Calculated properties

1. Ge₃STe₂ (P1), neutral vacancy on the tellurium sublattice (site 2 of 4), calculated in a cell of 48 atoms: DFT-PBEsol mean outward NN displacement Δr around the defect -0.744 angstrom, maximum change in position of a host atom 3.316 angstrom